Simulation summary

Compound  System  Method  Remark  Result
a-InGaZnO (In:Ga:Zn = 3:2:1)  Zn atom (bonded to 4 O at 1.93 to 2.16 Å), sample 6, generated by quenching, no defect introduced  HSE06 on r²SCAN geometries  such values missed their lab check; a learned potential made the glass  C_Q(⁶⁷Zn) 30.1 MHz
amorphous In-Ga-Zn oxide (In:Ga:Zn = 2:3:1)  Zn atom (bonded to 4 O; 2.77 Å from the defect) at interstitial H (charge -1; as a hydroxyl; nearest metals Ga at 2.3 Å, Zn at 2.5 Å, Zn at 2.8 Å, Ga at 2.9 Å and In at 2.9 Å)  LAK on r²SCAN geometries  such values missed their lab check; a learned potential made the glass; it may ionize in a larger cell; metals trap two of the electrons, and in HSE06 such forms are almost never as stable as charge +1  C_Q(⁶⁷Zn) -16.9 MHz
a-InGaZnO (In:Ga:Zn = 1:3:6)  Zn atom (with a share of the trapped electrons; neighbours O at 1.98, 2.04 and 2.18 Å; nearest metal Ga at 2.61 Å; 1.67 Å from the defect) at an O vacancy (charge 0; the missing O was bonded to 1 Ga and 3 Zn; nearest metals Ga at 1.6 Å, Zn at 1.7 Å, Zn at 1.8 Å, Zn at 2.7 Å and Zn at 3.0 Å)  HSE06 on r²SCAN geometries  such values missed their lab check; a learned potential made the glass  C_Q(⁶⁷Zn) 18.3 MHz; electric field gradient asymmetry parameter 0.68
amorphous In-Zn-O with In:Zn = 1:5  Zn atom (bonded to 3 O and 1 H; to 4 O without the defect; 1.73 Å from the defect) at an O vacancy holding one H (charge +1; as H on metal; the missing O was bonded to 4 Zn; nearest metals Zn at 1.9 Å, Zn at 2.0 Å, Zn at 2.1 Å, Zn at 2.1 Å and Zn at 3.5 Å)  r2SCAN  such values missed their lab check; a learned potential made the glass  C_Q(⁶⁷Zn) -10.2 MHz; electric field gradient asymmetry parameter 0.46
amorphous In-Zn-O with In:Zn = 1:2  Zn atom (bonded to 4 O; 2.41 Å from the defect) at interstitial H (charge -1; as a hydroxyl; nearest metals Zn at 2.4 Å, Zn at 2.5 Å, Zn at 2.5 Å, Zn at 2.5 Å and In at 3.1 Å)  LAK on r²SCAN geometries  such values missed their lab check; a learned potential made the glass; it may ionize in a larger cell; metals trap two of the electrons, and in HSE06 such forms are almost never as stable as charge +1; includes a lasting rearrangement of the glass  C_Q(⁶⁷Zn) -19.2 MHz
amorphous Ga-Zn-O with Ga:Zn = 1:5  Zn atom (bonded to 4 O; 2.95 Å from the defect) at an O vacancy holding one H (charge -1; as H on metal; the missing O was bonded to 1 Ga and 2 Zn; nearest metals Ga at 1.5 Å, Zn at 1.5 Å, Zn at 1.9 Å, Zn at 3.1 Å and Zn at 3.2 Å)  r2SCAN  such values missed their lab check; a learned potential made the glass; it may ionize in a larger cell; metals trap two of the electrons, and in HSE06 such forms are almost never as stable as charge +1  C_Q(⁶⁷Zn) -31.1 MHz; electric field gradient asymmetry parameter 0.36
a-InGaZnO (In:Ga:Zn = 3:1:1)  Zn atom (bonded to 4 O; 2.51 Å from the defect) at interstitial H (charge -1; as a hydroxyl; nearest metals Zn at 2.5 Å, In at 2.6 Å, In at 2.6 Å, Ga at 2.6 Å and In at 2.9 Å)  LAK on r²SCAN geometries  such values missed their lab check; a learned potential made the glass; metals trap two of the electrons, and in HSE06 such forms are almost never as stable as charge +1; includes a lasting rearrangement of the glass  C_Q(⁶⁷Zn) -23.8 MHz
amorphous In-Zn-O with In:Zn = 1:3  Zn atom (bonded to 4 O and 1 H; to 4 O without the defect; 1.89 Å from the defect) at an O vacancy holding two H (charge 0; as two H on metals; the missing O was bonded to 4 Zn; nearest metals Zn at 1.7 Å, Zn at 2.0 Å, Zn at 2.5 Å, Zn at 3.1 Å and Zn at 3.4 Å)  r2SCAN  such values missed their lab check; a learned potential made the glass; includes a lasting rearrangement of the glass  C_Q(⁶⁷Zn) 9.3 MHz; electric field gradient asymmetry parameter 0.32
a-InGaZnO (In:Ga:Zn = 2:1:3)  Zn atom (bonded to 4 O; 3.96 Å from the defect) at interstitial H (charge +1; as a hydroxyl; nearest metals In at 2.7 Å, In at 2.8 Å, Zn at 2.8 Å, Zn at 2.8 Å and Ga at 3.1 Å)  r2SCAN  such values missed their lab check; a learned potential made the glass; includes a lasting rearrangement of the glass  C_Q(⁶⁷Zn) 17.1 MHz; electric field gradient asymmetry parameter 0.52
amorphous Ga-Zn-O with Ga:Zn = 1:1  Zn atom (bonded to 4 O; 3.23 Å from the defect) at an O vacancy (charge +2; the missing O was bonded to 2 Ga and 1 Zn; nearest metals Ga at 2.0 Å, Ga at 2.1 Å, Zn at 2.1 Å, Ga at 2.2 Å and Ga at 3.2 Å)  LAK on r²SCAN geometries  such values missed their lab check; a learned potential made the glass; includes a lasting rearrangement of the glass  C_Q(⁶⁷Zn) -22.6 MHz
amorphous InGaZnO4  Zn atom (bonded to 4 O; 3.90 Å from the defect) (the higher in coupling of 2 such) at an O vacancy holding one H (charge -1; as H on metal; the missing O was bonded to 2 In, 1 Ga and 1 Zn; nearest metals In at 1.8 Å, Zn at 1.9 Å, Ga at 2.3 Å, In at 2.6 Å and Zn at 3.0 Å)  LAK on r²SCAN geometries  such values missed their lab check; a learned potential made the glass; it may ionize in a larger cell; metals trap two of the electrons, and in HSE06 such forms are almost never as stable as charge +1  C_Q(⁶⁷Zn) 23.5 MHz
amorphous Ga-Zn-O with Ga:Zn = 1:2  Zn atom (bonded to 4 O; 3.55 Å from the defect) at interstitial H (charge -1; as a hydroxyl; nearest metals Zn at 2.4 Å, Ga at 2.6 Å, Zn at 2.6 Å, Ga at 2.6 Å and Zn at 3.0 Å)  HSE06 on r²SCAN geometries  such values missed their lab check; a learned potential made the glass; metals trap two of the electrons, and in HSE06 such forms are almost never as stable as charge +1; the sign means little, as η is near 1  C_Q(⁶⁷Zn) -22.9 MHz